{"formula": "CaCu5-type SrPt₅", "case": "structure optimized with r2SCAN", "xc": "r²SCAN+SOC", "areal ballistic conductance for transport normal to the (0001) plane [×10¹⁵ S/m²]": 0.545, "areal ballistic conductance for transport normal to the (101̄0) plane [×10¹⁵ S/m²]": 0.419, "areal ballistic conductance for transport normal to the (112̄0) plane [×10¹⁵ S/m²]": 0.427, "areal ballistic conductance for transport normal to the (101̄1) plane [×10¹⁵ S/m²]": 0.544}
{"formula": "Nb", "sg": "Im-3m", "case": "interstitial O", "xc": "r2SCAN", "relaxation volume in a 216-site supercell [Å3]": 6.9, "shortest defect–Nb distance [Å]": 2.05, "Bader charge of the O defect atom [e]": -1.39}
{"formula": "short-circuited Pt(111)/ZrO₂(001)/Pt(111) capacitor with a polar Pca2_1 film", "case": "monodomain ferroelectric 8 cation layers thick, fcc Pt strained to be commensurate with it, sharp interfaces, zero of polarization at cubic fluorite", "xc": "PBEsol in Quantum ESPRESSO on r²SCAN+rVV10 geometries", "remark": "not checked against measurements; the electrode is strained by up to 5.3%; an electrode reconstructed", "out-of-plane internal field E_int in the film (positive if parallel to the polarization) [MV/cm]": 0.5}
{"formula": "gas-phase reaction GeMe2(OH)2 → GeMe2(OH) + OH", "xc": "PBE0-D3(BJ)", "Ge-L bond length in the reactant (L = leaving ligand, bound through O) [Å]": 1.782, "summed Wiberg-Mayer bond order to the departing ligand": 0.78, "relaxed force constant of the bond that breaks [N/m]": 369, "Bader charge of the leaving ligand in the reactant [e]": -0.66, "electronic dissociation energy with fragments kept at their geometries in the reactant [kJ/mol]": 452}
{"formula": "O2 adsorbed on Al/Sc-terminated Al3Sc(111)", "xc": "RPBE//rev-vdW-DF2", "remark": "the same calculation in rev-vdW-DF2 missed its lab check on binding energies; some starts fell apart, so it may be short-lived", "harmonic free energy of adsorption at 10 Pa and 200 °C [eV]": -1.68, "harmonic free energy of adsorption at 10 Pa and 300 °C [eV]": -1.44, "harmonic free energy of adsorption at 10 Pa and 400 °C [eV]": -1.20}
{"formula": "a parallel bilayer of WSe2 in AbA BcB stacking", "case": "sites lettered from the bottom, anions in capitals", "xc": "HSE06 on r²SCAN+rVV10 geometries", "remark": "not checked against measurements", "VB edge position at Γ relative to E_vac on the upper side [eV]": -5.433, "layer 1 character of the valence-band maximum (bottom layer = 1) [%]": 47, "layer 2 character of the valence-band maximum (bottom layer = 1) [%]": 53, "CBM at K vs. vacuum (top surface) [eV]": -3.505, "fraction of the CBM state localized on layer 1 from the bottom [%]": 100, "fraction of the CBM state localized on layer 2 from the bottom [%]": 0.00}
{"formula": "SrCd₂Ge₂", "sg": "I4/mmm", "case": "structure optimized with r2SCAN", "xc": "LAK + Boltzmann transport with a constant mean free path", "remark": "not checked against measurements", "transverse orbital magnetoresistance Δρ/ρ at Bλ = 100 T nm (averaged over three axes) [%]": 2.9, "transverse orbital magnetoresistance Δρ/ρ at Bλ = 1000 T nm (averaged over three axes) [%]": 70, "longitudinal orbital magnetoresistance Δρ/ρ at Bℓ = 100 T nm, averaged over three axes [%]": 1.5, "longitudinal orbital magnetoresistance Δρ/ρ at Bℓ = 1000 T nm, averaged over three axes [%]": 16}
{"formula": "an isolated pair of neutral Rh and Pb atoms", "case": "lowest electronic state found, head-on collision, by centre-of-mass energy", "xc": "scalar-relativistic ωB97M-V", "remark": "not checked against measurements; lacks spin-orbit coupling, which matters here", "classical turning point at 1 eV [Å]": 1.979, "classical turning point at 3 eV [Å]": 1.897, "classical turning point at 10 eV [Å]": 1.736, "classical turning point at 30 eV [Å]": 1.531, "classical turning point at 100 eV [Å]": 1.263, "classical turning point at 300 eV [Å]": 1.006}
{"formula": "Ru", "sg": "P63/mmc", "case": "free-standing 0.7 nm thick (10-10) film, 6 atomic layers, both faces Ru-terminated and cut 0.78 Å above the next layer, with 8.7 Cl atoms/nm² adsorbed in an ordered layer on the top face", "xc": "RPBE on rescaled r²SCAN geometries", "remark": "not checked against measurements; the adsorbed atoms are so close that they probably repel and overlap", "energy of adsorption per chlorine atom from 1/2 Cl₂, negative when bound, neglecting zero-point vibrations [eV]": -1.26}
{"formula": "reaction in water of the HF₂⁻ anion with the silicon nitride model compound Si(OH)F₂-NHSiH₃ to break the Si–N bond", "case": "plus 3 explicit H2O, etchant conc. 1 M, proceeding associatively", "xc": "LC-ωPBE-D3(BJ)/SMD//B3LYP-D4", "remark": "this method missed its lab check", "reactant-complex free energy at 25 °C, referenced to the free reactants [kJ/mol]": 14.2, "Gibbs free energy of the first transition state (Si-F bond formation) relative to the separated reactants at 25 °C [kJ/mol]": 29.3, "Gibbs free energy at 25 °C of adduct intermediate Int1 referenced to the infinitely separated reactants [kJ/mol]": 2.5, "Gibbs energy ΔG of transition state 2 (transfer of hydrogen) relative to the infinitely separated reactants at 25 °C [kJ/mol]": 8.4, "free energy of intermediate 2 (an adduct) with respect to the isolated reactants at 25 °C [kJ/mol]": -5.1, "G_rel of the product complex (25 °C, reference: infinitely separated reactants) [kJ/mol]": -39.2}
{"formula": "gaseous InCl(NH2)2", "case": "name: diamidochloroindium", "xc": "binary-encounter-Bethe (BEB) theory on Hartree-Fock orbitals with an ωB97M-V threshold", "remark": "not checked against measurements", "electron collisional ionisation rate coefficient in a Maxwellian plasma with kT_e = 2 eV [m³/s]": 2.7e-16, "electron collisional ionisation rate coefficient in a Maxwellian plasma with kT_e = 3 eV [m³/s]": 2.3e-15, "electron collisional ionisation rate coefficient in a Maxwellian plasma with kT_e = 5 eV [m³/s]": 1.5e-14, "electron collisional ionisation rate coefficient in a Maxwellian plasma with kT_e = 10 eV [m³/s]": 8.1e-14}
{"formula": "hydrogen-covered Si(001)-(2×1) surface, apart from the reaction site, with one germanium atom in the nearest equivalent top-layer site that has no bond to the reaction site", "case": "reaction Cl* + H* → HCl(g) (recombinative desorption) at neighbouring atoms of two dimers in one row (Si-Cl and Si-H), 2.36 nm² supercell", "xc": "transition-state theory on r²SCAN+rVV10", "remark": "this method missed its lab check on barriers; a lower path may exist; the saddle may be that of another motion", "log10 of k in 1/s for the activated step at a temperature of 400 °C": -9.0, "log10 of k in 1/s for the activated step at a temperature of 600 °C": -3.5, "log10 of k in 1/s for the activated step at a temperature of 800 °C": -0.1, "log10 of k in 1/s for the activated step at a temperature of 1000 °C": 2.3}
{"formula": "substitutional Cl on the Se site in freestanding 2H-MoSe₂ monolayer", "xc": "rev-vdW-DF2", "favoured charge state q for EF in the middle of the gap [e]": 1}
{"formula": "a free-standing (100) film of 6 cation layers cut from brookite (Pbca) TiO2", "case": "indexed on a 9.2 × 5.4 × 5.1 Å cell, with 3 HF taken up on each face per 28 Å² cell", "xc": "HSE06 on r²SCAN+rVV10 geometries", "remark": "not checked against measurements; some molecules are loosely bound and turn easily; sensitive to the arrangement of H; the k-mesh can miss a band edge", "Eea relative to the bulk conduction-band edge (mean of both sides) [eV]": 4.99}
{"formula": "amorphous multicomponent oxide with In, Ga and Zn cations in a mole ratio of 2:3:1", "case": "O atom (bonded to 1 In and 2 Ga; 2.84 Å from the defect) at an O vacancy (charge 0; the missing O was bonded to 1 In, 1 Ga and 1 Zn; nearest metals Ga at 1.4 Å, Zn at 2.0 Å, In at 2.0 Å, In at 3.3 Å and Zn at 3.4 Å)", "xc": "LAK on r²SCAN geometries", "remark": "such values missed their lab check; a learned potential made the glass", "¹⁷O quadrupole coupling C_Q (eQV_zz/h) [MHz]": 6.14}
{"formula": "a free-standing (101) film of 6 cation layers cut from polar orthorhombic (Pca21) ZrO2", "case": "polar axis c, bare", "xc": "r²SCAN on r²SCAN+rVV10 geometries", "remark": "not checked against measurements; includes the effect of the field from its faces' net charge; it may have no barrier to the lower form; only metastable", "surface excess energy per unit area relative to the parent crystal, averaged over both sides [J/m^2]": 1.816, "energy with respect to the bulk monoclinic (P21/c) phase [meV per cation]": 750.4}
{"formula": "zinc-blende gallium(III) arsenide", "sg": "F4̄3m", "case": "titanium in an interstitial position (Tiᵢ), ground-state configuration in each charge state", "xc": "DD-r²SCAN", "ΔV_rel (q = +1, EF = EV) [Å3]": 13.3, "trace of the relaxation volume tensor for q = +1, EF at the CBM [Å3]": 31.5, "strain derivative of the defect formation energy, dE_f/dε, for biaxial tension in the (001) plane, q = +1, EF at the VBM [meV/%]": -71, "linear coefficient of E_f(ε) for uniaxial stress in the [110] direction, ε > 0 in tension, charge state +1, εF at the VBM [meV/%]": -35}
{"formula": "gaseous GeH3(OSiMe3)", "case": "name: (trimethylsiloxy)germane", "xc": "ωB97M-V//ωB97X-D3(BJ)", "remark": "not checked against measurements", "vertical IP [eV]": 9.91, "adiabatic ionisation potential (AIP) [eV]": 9.05}
{"formula": "amorphous HfF₄ model", "case": "reaction Hf* + 4 F* + SiH4(g) → Hf vacancy + HfHF3(g) + SiH3F(g) at a top Hf atom (originally bonded to 6 F), 1.39 nm² supercell", "xc": "r²SCAN+rVV10", "remark": "this method missed its lab check on which materials etch; one site of one small amorphous model", "overall energy of reaction per atom etched [eV]": 4.00}
{"formula": "gas-phase ion-pair formation e⁻ + Si(OMe)2(OiPr) → Si(OMe)(OiPr)⁺ + OCH3⁻ + e⁻", "xc": "ωB97M-V//ωB97X-D3(BJ)", "remark": "not checked against measurements", "reaction threshold energy from thermochemistry at 0 K [eV]": 9.54}
{"formula": "isolated neutral Ge–Xe atom pair", "case": "pair potential normalized to the Coulomb repulsion of the bare nuclei, lowest electronic state obtained", "xc": "scalar-relativistic r²SCAN", "remark": "not checked against measurements", "screening function of the repulsive pair potential at 0.3 Å": 0.123, "screening function of the repulsive pair potential at 0.35 Å": 0.0973, "screening function of the repulsive pair potential at 0.4 Å": 0.0780, "screening function of the repulsive pair potential at 0.45 Å": 0.0618, "screening function of the repulsive pair potential at 0.5 Å": 0.0496, "screening function of the repulsive pair potential at 0.6 Å": 0.0336}
{"formula": "(111) face of bare gold", "case": "ordered monolayer of the thiol C12H10S (R-SH → RS* + ½ H2, R = biphenyl-4-yl), molecular coverage 3.92 nm⁻², 2 per periodic cell", "xc": "rev-vdW-DF2", "remark": "not checked against measurements; without the metal adatoms that real thiolates bind; without the herringbone reconstruction", "per-molecule reaction energy ΔEr (from the uncoated surface and gaseous reactant, ΔEr < 0 favorable) [eV]": -1.17, "ΔE_rxn per unit area (vs uncoated surface + gas, negative if exothermic) [eV/nm²]": -4.6}
{"formula": "amorphous In-Ga-Zn oxide (In:Ga:Zn = 2:1:1)", "case": "O atom (bonded to 2 In and 1 Ga; to 2 In, 1 Ga and 1 Zn without the defect; 3.08 Å from the defect) at interstitial H (charge -1; as a hydroxyl; nearest metals Ga at 2.4 Å, In at 2.7 Å, In at 2.9 Å, Zn at 2.9 Å and In at 3.1 Å)", "xc": "r2SCAN", "remark": "such values missed their lab check; a learned potential made the glass; the structure isn't a minimum in HSE06; it may ionize in a larger cell; metals trap two of the electrons, and in HSE06 such forms are almost never as stable as charge +1; includes a lasting rearrangement of the glass", "¹⁷O quadrupole coupling C_Q (eQV_zz/h) [MHz]": 4.37, "ηQ": 0.69}
{"formula": "α-quartz silicon dioxide", "sg": "P3₂21", "case": "fluorine–vacancy defect pair (F_O–V_Si), in the q = +1 charge state", "xc": "r2SCAN", "remark": "such values missed their lab check; an unsure alignment; the frozen core may make Si's shifts 10 to 20% too large", "Si 2p XPS binding energy shift from the pristine host (initial-state approximation, one atom 3.0 Å away from the defect center) [eV]": 1.73, "Si 2p XPS binding energy shift from the pristine host (initial-state approximation, one atom 3.4 Å away from the defect center) [eV]": 0.60, "Si 2p XPS binding energy shift from the pristine host (initial-state approximation, one atom 3.7 Å away from the defect center) [eV]": 0.58, "Si 2p XPS binding energy shift from the pristine host (initial-state approximation, one atom 4.4 Å away from the defect center) [eV]": 0.60, "Si 2p XPS binding energy shift from the pristine host (initial-state approximation, one atom 5.8 Å away from the defect center) [eV]": 1.64, "Si 2p XPS binding energy shift from the pristine host (initial-state approximation, one atom 5.9 Å away from the defect center) [eV]": 1.59}
{"formula": "Ir(CH₂CHCH₂)₂* + O* -> Ir(CH₂CHCH₂)(CH₂CHCH)* + OH* on Ir (111)", "xc": "r²SCAN+rVV10//rev-vdW-DF2", "remark": "the same calculation in rev-vdW-DF2 missed its lab check; the barrier may be far too high, as the path may not begin at the reactant's lowest pose", "activation barrier from reactants adsorbed at infinite separation [eV]": 1.49}
{"formula": "dissociative electron ionisation of an isolated ClF₂ molecule into ClF⁺, atomic fluorine and 2 outgoing electrons", "xc": "PBE0-D3(BJ)//ωB97X-D3(BJ)", "remark": "not checked against measurements", "reaction threshold energy from thermochemistry at 0 K [eV]": 13.40}
{"formula": "Si(OSiH₃)₂F–OSiH₃ + H2O (aqueous Si–O cleavage assisted by H₂SO₄, SiO₂ cluster model)", "case": "3 extra explicit H2O, [preassociated etchant] = 1 M, associative alternative to the lowest-energy path found", "xc": "ωB97M-V/SMD//B3LYP-D4", "remark": "this method missed its lab check", "Δ‡G at 25 °C (greatest increase from the reactants or any preceding local minimum) [kJ/mol]": 76.8}
{"formula": "PdBi", "sg": "P6₃/mmc", "xc": "RPBE + Boltzmann transport", "remark": "the same calculation in r2SCAN missed its lab check", "electron mean free path in the a direction at 295 K, as the ρλ product over the electron-phonon resistivity [nm]": 8.12, "λc at 295 K, electron mean free path from (ρλ)_c/ρph,c [nm]": 7.46, "a-axis electron mean free path at 295 K (current-weighted average) [nm]": 8.50, "current-weighted electron MFP along c at 295 K [nm]": 8.70}
{"formula": "polar orthorhombic (Pca2_1) Hf₀.₅Zr₀.₅O₂, Y on 3.12% of cation sites, Ga on 3.12% of cation sites, compensating O vacancies on 1.56% of O sites", "case": "σ = 0, Hf₁₅Zr₁₅YGaO₆₃ SQS (one configuration), monodomain, direction 1 = longest axis, direction 3 = +P defined from the fluorite structure", "xc": "r²SCAN+rVV10", "remark": "not checked against measurements", "piezoelectric charge constant d33 [pm/V]": -1.9, "piezoelectric charge constant d31 [pm/V]": -1.8, "piezoelectric charge constant d32 [pm/V]": -2.4, "piezoelectric charge constant d15 [pm/V]": -1.8, "piezoelectric charge constant d24 [pm/V]": 9.6, "d33,f (clamped film, along c) [pm/V]": -3.21}
{"formula": "gaseous ZrMe2", "xc": "ωB97M-V//PBE0-D3(BJ)", "remark": "spin-contaminated; a ground state's spin is unsure", "triplet energy relative to the singlet state [kJ/mol]": 0.9}
{"formula": "HfSi (hafnium monosilicide)", "sg": "Pnma", "case": "Si-rich by 0.2 at.%", "xc": "r²SCAN + transition-state theory with r²SCAN vibrations", "remark": "this method missed its lab check on diffusion in compounds; a lower path may exist", "Ea of Si net-transport diffusivity (not tracer) at 300 °C, ∥ c [eV]": 3.34, "log10 of the mass-transport (non-tracer) diffusion coefficient of Si along the c axis in cm²/s at 100 °C": -50.8, "log10 of the mass-transport (non-tracer) diffusion coefficient of Si along the c axis in cm²/s at 300 °C": -35.0, "log10 of the mass-transport (non-tracer) diffusion coefficient of Si along the c axis in cm²/s at 400 °C": -30.7, "Arrhenius pre-exponential term for net Si transport diffusivity along [001], not tracer diffusivity [cm²/s]": 2e-06, "activation volume of the non-tracer, net-transport diffusivity of Si in the [001] direction [atomic volumes]": 1.42}
{"formula": "hydroxylated m-HfO₂(1̄11) with terminal and bridging OH coverages of 2.3 and 2.3 nm⁻²", "case": "O atom (in C4H13HfN2O; bonded to H and Hf) of the adsorbed product of the step O-Hf(NMe2)3* + H2O → O-Hf(NMe2)2(OH)* + HNMe2 (earlier: Hf(NMe2)4 binds at O-H and loses NMe2 as HNMe2), coverage = 0.76/nm2", "xc": "PBEsol ΔSCF on r²SCAN+rVV10 geometries", "remark": "its lab check passed, but had no case like this; the product may have lower forms", "BE(O 1s) relative to E_vac of the surface prior to adsorption (single-line experimental calibration) [eV]": 536.73, "O 1s chemical shift referenced to the substrate's own O 1s line [eV]": 1.38}